- LiAgTaNbTe6 (space group #8): PBEsol formation energy -0.40 eV/atom
- Si5Ge3 (space group #8): PBEsol formation energy 0.08 eV/atom
- VBGe2 (space group #156): PBEsol formation energy 0.31 eV/atom
- Al5InP2As3Sb (space group #1): PET-MAD-S 1.6 (machine-learned potential) formation energy -0.52 eV/atom
- α-GaPO4 (space group P3121): PBEsol formation energy -2.18 eV/atom; vs measured: formation enthalpy = -2.441 eV/atom (trigonal)
- tantalum niobium oxide (Ta5NbO15) (space group #1): SevenNet-0+D3(BJ) (machine-learned potential) formation energy -2.76 eV/atom
- NbWS2Se2 (space group #8): optB88-vdW formation energy -0.92 eV/atom
- CuAl intermetallic (space group #166): PET-MAD-S 1.6 (machine-learned potential) formation energy -0.11 eV/atom; vs measured: CuAl (η2, C2/m): formation enthalpy = -39.9 kJ/mol
- titanium tantalum silicide (TiTaSi4) (space group #13): PBEsol formation energy -0.62 eV/atom
- In8Te2Se5S (space group Pm), sheet, 1 layer: MACE-MPA-0+D3(BJ) (machine-learned potential) formation energy -0.39 eV/atom
- Si4Sn3Ge (space group #215): PET-OMat-S (machine-learned potential) formation energy 0.14 eV/atom
- Hf2GeSi3N8 (space group Cm): PBEsol (remark: doubtful: it includes the strain energy of another functional's geometry) formation energy -0.95 eV/atom
- In2AlP2As (space group #156): rev-vdW-DF2 (remark: doubtful: it includes the strain energy of another functional's geometry) formation energy -0.30 eV/atom
- La3AlO6 (space group Cmc21): r²SCAN formation energy -3.70 eV/atom
- vanadium nickel fluoride (VNiF) (space group #160): PBE formation energy -0.99 eV/atom
- Fe4Te3S5 (space group #146): LDA (remark: doubtful: it includes the strain energy of another functional's geometry) formation energy -0.49 eV/atom